{"formula": "K₃Ag₂F₇(110) surface", "sg": "Ccce", "case": "terminated by F over F, K and F", "xc": "r²SCAN", "work function Φ [eV]": 5.9}
{"formula": "ZnMoN2", "sg": "P63mc", "case": "(0001) surface, ending in Zn over N", "xc": "r²SCAN", "work function Φ [eV]": 4.8}
{"formula": "EuRh2", "sg": "Fd-3m", "case": "(311) surface, ending in half a plane of Rh over Eu", "xc": "r²SCAN", "work function Φ [eV]": 3.4}
{"formula": "Ba₇SrPd₃(20-1) surface", "sg": "Cm", "case": "terminated by 3 Ba over Sr", "xc": "r2SCAN+rVV10", "work function Φ [eV]": 2.5}
{"formula": "SrZnBi₂(101) surface", "sg": "I4/mmm", "case": "terminated by Bi over Zn", "xc": "r2SCAN+rVV10", "work function Φ [eV]": 3.4}
{"formula": "L12 Zr₃Al(110) surface", "case": "terminated by half a layer of ZrAl over 2 Zr", "xc": "r²SCAN", "work function Φ [eV]": 3.9}
{"formula": "PdSi₂(100) surface", "sg": "Cmce", "case": "terminated by Pd over 2 Si", "xc": "r²SCAN", "work function Φ [eV]": 4.1}
{"formula": "Li₂Pt(11-20) surface", "sg": "P6/mmm", "case": "terminated by Li₂Pt over Li₂Pt", "xc": "r²SCAN", "work function Φ [eV]": 3.5}
{"formula": "Sc₄TiN₄(001) surface", "sg": "I4/m", "case": "terminated by Sc₄TiN₄ over Sc₄TiN₄", "xc": "r²SCAN", "work function Φ [eV]": 2.8}
{"formula": "Pd₅HgSe(101) surface", "sg": "P4/mmm", "case": "terminated by Pd over Pd and HgSe", "xc": "r²SCAN", "work function Φ [eV]": 4.6}
{"formula": "HfCo₆Ge₆(10-11) surface", "sg": "P6/mmm", "case": "terminated by 2 Ge over 3 Co", "xc": "r²SCAN", "work function Φ [eV]": 4.9}
{"formula": "NiCoCr4S8", "sg": "F-43m", "case": "(110) surface, ending in NiCoCr2S4 over 2 S", "xc": "r²SCAN", "work function Φ [eV]": 5.5}
{"formula": "Ni₃Ge(101) surface", "sg": "I4/mmm", "case": "terminated by Ni over Ni and Ni", "xc": "r²SCAN", "work function Φ [eV]": 4.7}
{"formula": "La₂MgNi₂(110) surface", "sg": "P4/mbm", "case": "terminated by La over Ni", "xc": "r²SCAN", "work function Φ [eV]": 2.9}
{"formula": "eta-W₃Fe₃N(100) surface", "case": "terminated by half a layer of Fe₂N₂ over 2 Fe", "xc": "r²SCAN", "work function Φ [eV]": 4.3}
{"formula": "Co₂GaAl(111) surface", "sg": "Fm-3m", "case": "terminated by half a layer of Al over Co", "xc": "r²SCAN", "work function Φ [eV]": 4.3}